Calculated properties

## Ta(NH)Cl₄ adsorbed on the nitrogen-terminated (101̄1) face of epsilon-phase TaN
rev-vdW-DF2 results
remark: a bond is so stretched that an adsorbate may be little more than its pieces; some starts fell apart, so it may be short-lived
intra-adsorbate N–H bond length: 1.03 Å

## Ti(NH)Br₂ adsorbed on the N/Ti-terminated TiN(100) surface
rev-vdW-DF2 results
intra-adsorbate N–H bond length: 1.02 Å

## CH₂NH adsorbed on the Si/Ti-terminated Ti₅Si₃(0001) surface
rev-vdW-DF2 results
remark: the program warned about an electronic state
intra-adsorbate N–H bond length: 1.03 Å

## Hf(HCl)(NH) adsorbed on the Hf/N-terminated HfN(100) surface
rev-vdW-DF2 results
remark: the program warned about an electronic state; some starts fell apart, so it may be short-lived
intra-adsorbate N–H bond length: 1.02 Å

## CHNH on a C54 TiSi₂(131) surface terminated by both Si and Ti atoms (indexed with a < b < c)
rev-vdW-DF2 results
intra-adsorbate N–H bond length: 1.02 Å

## surface-bound CHNH on silicon-terminated Mo₃Si(110)
rev-vdW-DF2 results
intra-adsorbate N–H bond length: 1.03 Å

## surface-bound CHNH on aluminum-terminated Al₃Ti(110)
rev-vdW-DF2 results
intra-adsorbate N–H bond length: 1.03 Å

## CH3C(N)NH adsorbed on Al/Co-terminated CoAl(110)
rev-vdW-DF2 results
intra-adsorbate N–H bond length: 1.03 Å

## Mo(HBr)(NH)Br adsorbed on the Mo/N-terminated (001) surface of β-Mo₂N
rev-vdW-DF2 results
remark: the program warned about an electronic state
intra-adsorbate N–H bond length: 1.02 Å